{"formula": "antimony pentoxide", "sg": "P2_1/c, no. 14", "case": "biaxially strained by +1.6% in the (100) plane", "xc": "hybrid DFT (HSE06)", "calculated smallest direct gap [eV]": 1.731}
{"formula": "TiGe", "sg": "Fm-3m, no. 225", "xc": "DFT-PBE", "density of electronic states g(E) within roughly 0.2 eV on either side of the Fermi level [states/eV per atom]": 0.320, "⟨vF⟩ [10⁵ m/s]": 3.497, "arithmetic mean of the Voigt and Reuss shear moduli [GPa]": 26.98, "E_Hill [GPa]": 74.83, "elastic tensor component C11 [GPa]": 246.6, "elastic tensor component C12 [GPa]": 41.75}
{"formula": "Ta2SSe3", "sg": "P3m1, no. 156", "xc": "PBE+D3(BJ)", "density of electronic states g(E) within roughly 0.2 eV on either side of the Fermi level [states/eV per atom]": 0.769}
{"formula": "BaSb2", "sg": "P2_1/m, no. 11", "case": "ε = +2.4% along [001], all other strain components zero", "xc": "DFT-PBEsol", "calculated band gap [eV]": 0.00}